{"compound": "KNaPaBr6", "space_group": "P-31c", "method": "r2SCAN+rVV10", "calculated VBM–CBM gap [eV]": 1.28}
{"compound": "AgTa2O6", "space_group": "P4/mmm", "method": "HSE06", "calculated VBM–CBM gap [eV]": 0.00}
{"compound": "Hg3PI3", "space_group": "Pm", "method": "HSE06", "calculated VBM–CBM gap [eV]": 1.62}
{"compound": "GdY(PO4)2", "space_group": "I-4m2", "method": "HSE06", "calculated VBM–CBM gap [eV]": 7.75}
{"compound": "BiAsSe3", "space_group": "R3m", "method": "HSE06", "calculated VBM–CBM gap [eV]": 0.77}
{"compound": "Mg3(PO4)2", "space_group": "P-1", "method": "HSE06", "calculated VBM–CBM gap [eV]": 7.06}
{"compound": "BiAsTe3", "space_group": "P21/m", "method": "HSE06", "calculated VBM–CBM gap [eV]": 0.87}
{"compound": "MnCr2SnO6", "space_group": "R3", "method": "HSE06", "calculated VBM–CBM gap [eV]": 3.34}
{"compound": "NpBr3", "space_group": "Cmcm", "method": "HSE06", "calculated VBM–CBM gap [eV]": 3.01}
{"compound": "K5AuO2Se", "space_group": "P4/mmm", "method": "HSE06", "calculated VBM–CBM gap [eV]": 2.59}
{"compound": "RbLiNpSe3", "space_group": "Cmcm", "method": "HSE06", "calculated VBM–CBM gap [eV]": 1.98}
{"compound": "NiHfSnS3", "space_group": "Cmcm", "method": "r2SCAN+rVV10", "calculated VBM–CBM gap [eV]": 0.16}
{"compound": "EuSiN2", "space_group": "I-42d", "method": "HSE06", "calculated VBM–CBM gap [eV]": 2.59}
{"compound": "BaAs2F8", "space_group": "C2/m", "method": "HSE06", "calculated VBM–CBM gap [eV]": 6.10}
{"compound": "Pb3Ga3SbSi2O14", "space_group": "P321", "method": "HSE06", "calculated VBM–CBM gap [eV]": 4.21}
{"compound": "Rb4AuO", "space_group": "Cmcm", "method": "HSE06", "calculated VBM–CBM gap [eV]": 0.00}
{"compound": "Zr2AtBr5", "space_group": "Amm2", "method": "HSE06", "calculated VBM–CBM gap [eV]": 0.81}
{"compound": "La4V5Si4O22", "space_group": "P-1", "method": "HSE06", "calculated VBM–CBM gap [eV]": 1.28}
{"compound": "Na3LiTl4Br8", "space_group": "R-3m", "method": "HSE06", "calculated VBM–CBM gap [eV]": 3.23}
{"compound": "RbFeF4", "space_group": "P4/mbm", "method": "HSE06", "calculated VBM–CBM gap [eV]": 4.93}
{"compound": "C12H15NO4", "space_group": "P-1", "method": "r2SCAN+rVV10", "calculated VBM–CBM gap [eV]": 1.60}
{"compound": "Ba2LaCu2CoO7", "space_group": "Pmmm", "method": "HSE06", "calculated VBM–CBM gap [eV]": 1.45}
{"compound": "AuScS2", "space_group": "R-3m", "method": "HSE06", "calculated VBM–CBM gap [eV]": 2.15}
{"compound": "Hf4NiGe4", "space_group": "C2/m", "method": "HSE06", "calculated VBM–CBM gap [eV]": 0.00}